DFT results

r2SCAN+rVV10 gives SiCl4 on the clean rutile SnO2(110) surface (undissociated, 0.78 molecules/nm²) (remark: at best metastable, as a reacted form is lower in r2SCAN+rVV10) a net Bader charge of the adsorbate of 0.10 e and a ΔE_vac on adsorption of -0.80 eV.

r2SCAN+rVV10 gives the reaction B-O + NH3 → B-NH2 + H-O of one molecule with one B-O bond in borosilicate glass with four B to 15 Si (modelled as Si30B8O72) (at one 1.37 Å bond picked for a low transition state, with the attacked B bonded to 3 O, and the leaving O to 1 B and 1 Si at an angle of 124° to the bond) (remark: this method missed its lab check on reaction energies; the glass is a bond-switching model) a ΔE_r with respect to the isolated gas molecule and the empty glass host (exothermic if < 0) of -0.46 eV.

HSE06-D3(BJ)//r2SCAN+rVV10 predicts that bis(ethylcyclopentadienyl)ruthenium adsorbed on a full inhibitor layer of bis(dimethylamino)dimethylsilane (bound by SiMe2(NMe2)2 + H* → SiC4H12N* + C2H7N; 2.0 per nm²) on β-Si3N4(0001) with 6.0 OH and 6.0 NH per nm² (1.50 nm² cell) (remark: not checked against measurements; the slab has a lower form) has a non-dissociative adsorption energy (negative if bound) of -0.67 eV.

r2SCAN meta-GGA gives an O atom (bonded to 3 In; 2.68 Å from the defect) at an O vacancy (charge 0; the missing O was bonded to 3 In and 1 Ga; nearest metals Ga at 1.6 Å, In at 1.9 Å, In at 2.4 Å, In at 2.5 Å and In at 3.7 Å) in amorphous In-Ga oxide (In:Ga = 3:1) (remark: not checked against measurements; a learned potential made the glass; with the core hole its sign may differ) an initial-state contribution to the O 1s binding energy shift from the average over O atoms in the defect-free film of -0.24 eV and an O 1s binding energy shift in the initial-state approximation, relative to the same atom without the defect of 0.16 eV.

PBEsol ΔSCF on r2SCAN geometries predicts that a zirconium–hydrogen defect pair (Zr_{Si}–H_{i}) in alpha-quartz SiO2 (P3221) (charge +1, atom: Si with 4 O at 1.58 to 1.70 Å, 2.3 Å from the defect) (remark: such values missed their lab check; the frozen core may make Si's shifts 10 to 20% too large) has a ΔE_B(Si 2p) relative to the perfect crystal of 1.35 eV.

HSE06-D3(BJ)//r2SCAN+rVV10 gives the reaction [C4H10O3P]* + Mo(PhEt)2 → [C4H10O3P]Mo(PhEt)* + PhEt (Mo(PhEt)2 = bis(ethylbenzene)molybdenum) at a full inhibitor layer of butylphosphonic acid (bound by BuPO3H2 + OH* → PC4H10O3* + H2O; 5.4 per nm²), less one molecule per cell, on amorphous Al2O3 with 7.2 OH per nm² (1.11 nm² cell) (remark: not checked against measurements; from a constrained structure, not a true saddle; one patch of a glass that a learned potential made; the products lie above the transition state; the reference layer relaxed to a lower form; the slab has a lower form) a ΔE_TS (vs. separated reactants) of 1.74 eV.

r2SCAN+rVV10 predicts that Na adatom on a free-standing 1T-TiS2 monolayer containing a single top-layer S vacancy (at the saddle point for penetration through the sheet) has a vertical displacement from the sheet midplane, upward positive of -0.48 Å, a Bader effective charge of Na, positive for electron loss of 0.80 e, an atomic moment of sodium by Hirshfeld analysis of 0.01 μB, a total magnetic moment of 3 μB, a distance of closest approach between Na and S atoms of 2.42 Å and a distance of closest approach between Na and Ti atoms of 2.59 Å.

HSE06-D3(BJ)//r2SCAN+rVV10 predicts that the reaction O-H* + Hf(NEtMe)4 → O-Hf(NEtMe)3* + HNEtMe (Hf(NEtMe)4 = tetrakis(ethylmethylamido)hafnium) at a full inhibitor layer of butanethiol (bound by BuSH + OH* → C4H9S* + H2O; 3.3 per nm²), less one molecule per cell, on amorphous HfO2 film surface with an areal OH density of 6.7/nm² (in-plane cell area 1.19 nm²) (remark: not checked against measurements; one patch of a glass that a learned potential made) has a ΔE_TS (vs. separated reactants) of -1.03 eV, a transition-state energy relative to the adsorbed state of 0.22 eV, an inhibitor-induced shift in transition-state energy (inhibited minus uninhibited surface, each at its best site) of 1.16 eV, a final-state energy with products adsorbed, relative to reactants at infinite separation of -1.71 eV and a net reaction energy with reactants and products at infinite separation of -1.57 eV.